First-principles data

cadmium at the (10-11)[1-210] symmetric tilt grain boundary in hcp titanium, optimal segregation site, A = 0.78 nm² per solute atom by r2SCAN meta-GGA => shortest Cd–Ti interatomic distance involving the solute 2.82 Å, Hirshfeld magnetic moment of the cadmium solute 0.00 Bohr magnetons, Voronoi volume VV of solute Cd 18.0 Å3